Simulation summary

At the r²SCAN+U level, Li₄FeHfO₆ (space group No. 5) shows a CBM effective mass of 4.20 mₑ.

At the r²SCAN+rVV10 level, Na2CaNpCl8 (space group P2/m) shows a CBM effective mass of 15.00 mₑ.

According to DFT (r2SCAN), La₃AcO₄Cl₄ (space group No. 25) has a CBM effective mass of 0.79 mₑ.

According to r²SCAN+rVV10, Ba₃V₂Se₃S₄ (space group No. 173) has a CBM effective mass of 4.60 mₑ.

According to r²SCAN+U, Li₂CuNiO₄ (space group No. 15) has a CBM effective mass of 2.80 mₑ.

According to r²SCAN+rVV10, Ba₂MgHfS₅ (space group No. 36) has a CBM effective mass of 0.55 mₑ.

At the r²SCAN+rVV10 level, Cs₃GaP₂ (space group No. 14) shows a CBM effective mass of 0.40 mₑ.

At the r²SCAN+U level, Ni₄AmO₈ (space group No. 12) shows a CBM effective mass of 2.80 mₑ.

At the r²SCAN+U level, Li₄Nb₃V₃Sb₂O₁₆ (space group No. 8) shows a CBM effective mass of 5.60 mₑ.

According to DFT (r2SCAN), ordered Cs₁.₅Rb₀.₅MoO₄ (space group No. 164) has a CBM effective mass of 3.30 mₑ.

At the DFT (r2SCAN) level, ordered NaGe₀.₅Si₀.₅S₂ (space group No. 31) shows a CBM effective mass of 0.59 mₑ.

According to DFT (r2SCAN), La6WO12 (space group R-3) has a CBM effective mass of 11.00 mₑ.

At the DFT (r2SCAN) level, Ca2O(SO4) (space group C2/m) shows a CBM effective mass of 0.69 mₑ.

At the DFT (r2SCAN) level, Mg9Si5 (space group R-3c) shows a CBM effective mass of 0.32 mₑ.

At the r²SCAN+U level, SrCaFeNbO₆ (space group No. 216) shows a CBM effective mass of 1.90 mₑ.

According to DFT (r2SCAN), PbMgS₂ (space group No. 166) has a CBM effective mass of 0.34 mₑ.

At the r²SCAN+rVV10 level, C13H10N2O3 (space group P-1) shows a CBM effective mass of 3.30 mₑ.

At the DFT (r2SCAN) level, NaTlF₄ (space group No. 152) shows a CBM effective mass of 0.57 mₑ.

According to r²SCAN+U, ScCr₃O₉ (space group No. 9) has a CBM effective mass of 7.30 mₑ.

At the r²SCAN+U level, MnP₂O₇ (space group No. 4) shows a CBM effective mass of 4.50 mₑ.

At the r²SCAN+rVV10 level, C10H13BrO4S (space group P-1) shows a CBM effective mass of 25.00 mₑ.

According to DFT (r2SCAN), ZnPt₃O₆ (space group No. 65) has a CBM effective mass of 2.30 mₑ.

According to DFT (r2SCAN), Li₂Ce₂O₂TeSe (space group No. 99) has a CBM effective mass of 3.30 mₑ.

According to r²SCAN+rVV10, Nd₃DyS₆ (space group No. 148) has a CBM effective mass of 1.70 mₑ.